compound & space group & case & theory & remark & result \\
\hline
layer-ordered wurtzite AlN with Y on 16.7% of cation sites, filling one basal plane after the next adjacent one & - & σ = 0, Al$_{40}$Y$_8$N$_{48}$ supercell & HSE06 hybrid DFT & this method missed its lab check & calculated bandgap (counting any defect levels) 4.06 eV \\
OH-terminated a-WO$_3$ (4.1 OH/nm²) as a model for tungsten native oxide & - & reaction Hf(OtBu)4 → Hf(OtBu)3* + OtBu* (Hf(OtBu)4 = tetrakis(tert-butoxo)hafnium), cell footprint 1.46 nm² & r2SCAN+rVV10 & this method missed its lab check on barriers; a higher saddle may lie on the way; one patch of a glass that a learned potential made & activation energy from the adsorbed state 0.06 eV; E$_{TS}$ − E(separated reactants) -1.40 eV \\
a free-standing (010) film of 6 cation layers cut from polar orthorhombic (Pca21) ZrO2 & - & polar axis c, at -3% biaxial strain, bare & r2SCAN+rVV10 & not checked against measurements; the k-mesh can miss a band edge & ionisation potential referenced to the higher of the two faces' vacuum levels 7.66 eV; E$_{vac}$ − E$_{VBM}$ at the surface with the lower E$_{vac}$ 7.62 eV; electron affinity E$_{ea}$ of the termination with the higher vacuum energy 3.75 eV; electron affinity χ at the face with the lower vacuum level 3.72 eV; calculated bandgap (counting any surface states) 3.91 eV \\
Zn-Mo co-doped h-BN-like GaN (6.25% Zn, 2.08% Mo of cation sites), constrained to be planar & - & unstressed, disorder represented by a single Ga$_{44}$Zn$_3$MoN$_{48}$ quasirandom cell & HSE06 on r2SCAN+rVV10 geometries & not checked against measurements & ΔE$_v$ relative to wurtzite (anion alignment) 0.22 eV; LUMO level relative to the wurtzite phase's LUMO, aligned at the anions 0.35 eV \\
WNiP & No. 189 & relaxed using the r2SCAN functional & HSE06 hybrid DFT & - & (ρ₀λ)_a, constant mean free path 16.2 ×10⁻¹⁶ Ω m²; ρ₀λ product along c (constant mean free path approximation) 16.9 ×10⁻¹⁶ Ω m²; resistivity × mean free path (constant MFP, based on direction-averaged conductivity) 16.5 ×10⁻¹⁶ Ω m² \\
CoH(PF$_3$)$_4$ on the Co/Si-terminated (100) surface of CoSi & - & - & detailed balance with unit sticking on r2SCAN+rVV10//rev-vdW-DF2 & the same calculation in rev-vdW-DF2 missed its lab check on binding energies; the slab's lower magnetic state isn't used & log10(k$_{des}$/s⁻¹) at 200 °C 8.9; log10(k$_{des}$/s⁻¹) at 300 °C 10.4; log10(k$_{des}$/s⁻¹) at 400 °C 11.4 \\
reaction of GeCl$_4$ with SiH$_2$Cl$_2$ to form GeCl$_3$SiHCl$_2$ and HCl in the gas phase & - & - & ωB97X-D3(BJ) & - & interatomic distance R(Ge-Si) of the newly created bond in the first product 2.36 angstrom; Ge–Si Mayer bond order in the first product (new bond) 0.84; first product's Hirshfeld charge on germanium 0.31 e; length of the newly formed H–Cl bond in the second product 1.28 angstrom; Mayer bond order of the second product's new hydrogen–chlorine bond 0.99 \\
bare non-crystalline Al$_2$O$_3$ & - & Cl atom (bonded to Al of the surface) of reacted HCl (split into Cl (on Al) and H (on O)), adsorbate coverage of 0.90 per nm² & r2SCAN ΔSCF on r2SCAN+rVV10 geometries & not checked against measurements; one small patch, and a learned potential made the glass; other products may be lower & Cl 2p3/2 core-electron binding energy shift (ΔCEBE) relative to Cl bound to H in an isolated HCl molecule -3.00 eV; Cl 2p3/2 CLS in the initial-state approximation, relative to Cl bonded to H in isolated HCl molecules -1.30 eV; Cl 2p3/2 BE shift due to final-state effects, referenced to Cl bound to H in HCl vapor -1.70 eV \\
Pt$_3$Si & No. 62 & geometry optimized at the r²SCAN level, axis convention c < a < b & r2SCAN + Boltzmann transport with a constant relaxation time & this method missed its lab check on Hall coefficients for a constant mean free path; a component's sign depends on the scattering that is assumed & ordinary R$_H$ at 295 K (H ∥ a, low-field limit, negative if electron-like) 9.74 ×10⁻¹⁰ m³/C; ordinary Hall effect (OHE) coefficient in a weak b-axis magnetic field at 295 K (negative for electrons) 1.69 ×10⁻¹⁰ m³/C; ordinary weak-field Hall coefficient at 295 K with the field along the c axis (negative for electron-like carriers) 12.1 ×10⁻¹⁰ m³/C; direction-averaged ordinary low-field Hall coefficient R$_H$ at 295 K (negative for electrons) 7.84 ×10⁻¹⁰ m³/C \\
solid Zn(C8H14NO2)2 (C8H14NO2 has SMILES CCCN=C(C)C=C([O-])OC) & - & molecular crystal in the P-1 structure, primitive cell of 2 formula units & PBE0-D4//rev-vdW-DF2 & the same calculation in rev-vdW-DF2 missed its lab check on differences between like compounds; melting and decomposition are ignored; this method overstates metal-organics' vapor pressures, on average over tenfold & vapour pressure at 25 °C expressed as log₁₀(p/Pa) -2.0; vapour pressure at 125 °C expressed as log₁₀(p/Pa) 3.3; vapour pressure at 175 °C expressed as log₁₀(p/Pa) 5.1; vapour pressure at 225 °C expressed as log₁₀(p/Pa) 6.5; temperature for a sublimation pressure of 1 Torr 370 K \\
gaseous ZnCl(NiPr2)⁻ & - & doublet, anion of: chloro(diisopropylamido)zinc & ωB97X-D3(BJ) & - & zero-point energy correction 5.298 eV \\
gas-phase dissociative electron attachment e⁻ + SiMe3F → SiMe3⁻ + F & - & - & B2GP-PLYP-D3(BJ)//ωB97X-D3(BJ) & not checked against measurements & thermodynamic threshold (T = 0 K) 6.04 eV \\